formula, symmetry, method, "⟨d_NN⟩ (B site, 4-fold coordination) [angstrom]"
monoclinic BGaAl₂Sb₄, #8, r²SCAN, 2.386
InB5AsSb5, Cm, r²SCAN, 2.285
monoclinic B₃Al₂NP₄, #8, GGA-PBEsol, 2.161
ScBAl2N4, Pm, GGA-PBEsol, 1.665